Calculated properties

DFT (PBEsol) run on Cu2MgSiTe4 [I-42m] finished: harmonic mean of the directional hole effective masses = 0.199 m_e, isotropic shear modulus μ (Hill approximation) = 20.96 GPa, Young's modulus E in the Hill approximation = 55.68 GPa, single-crystal elastic constant C11 = 72.97 GPa, single-crystal elastic constant C12 = 46.87 GPa
PET-OMAD-S (machine-learned potential) run on SrCaO2 [P4/mmm], at 6 GPa finished: cell volume per atom = 14.5 A^3/atom
optB88-vdW run on Ta2MoVC4 (tantalum molybdenum vanadium carbide) [Pmm2] finished: computed VBM–CBM gap = 0.00 eV
N12 run on antiperovskite Sr3SnO [Pm-3m], +2.4% isotropic strain within the (001) plane (remark: without LO-TO splitting) finished: highest Γ-point phonon frequency = 275 cm⁻¹
r2SCAN meta-GGA run on Mg-Rh-Pt-Al compound MgRhPtAl [F-43m] finished: cell volume per atom = 14.2 A^3/atom
DFT (PBEsol) run on K2NaP (potassium sodium phosphide) [F-43m] (remark: doubtful) finished: ε∞ (isotropic average) = 6.838, isotropically averaged refractive index n(λ → ∞) = 2.615
DFT (PBEsol) run on BeHg3SeTe3 [R3m] finished: lowest Γ-point phonon frequency excluding acoustic modes (imaginary reported as negative) = 17.50 cm⁻¹
DFT (PBEsol) run on monoclinic hafnium molybdate [C2/c], +1% isotropic strain within the (001) plane finished: E_strain = 1.538 meV/atom, average in-plane normal stress (+ tensile, − compressive) = 1.889 GPa
DFT (PBEsol) run on BaRu2GeAs [I4mm] (remark: without LO-TO splitting) finished: highest Γ-point phonon frequency = 283 cm⁻¹
PET-OMAD-S+D3(BJ) (machine-learned potential) run on bismuth selenobromide [P6_3mc] finished: cell volume per atom = 28.9 A^3/atom
HSE06 hybrid DFT run on Au3VTe4 (gold vanadium telluride) [P-43m] finished: volumetric mass density = 7.643 g/cm^3, mean nearest-neighbor separation = 2.638 Å, lattice parameter a = 6.302 Å, ⟨d⟩ from the Au site to its 4 NNs = 2.691 Å
r2SCAN meta-GGA run on V-Ru compound V2Ru [I4/mmm] finished: single-crystal elastic constant C13 = 155.0 GPa, single-crystal elastic constant C33 = 442.1 GPa, single-crystal elastic constant C44 = 102.2 GPa, Poisson's ratio (Hill) = 0.307, polycrystalline longitudinal elastic wave velocity vl = 6.889 km/s, polycrystalline transverse sound velocity = 3.634 km/s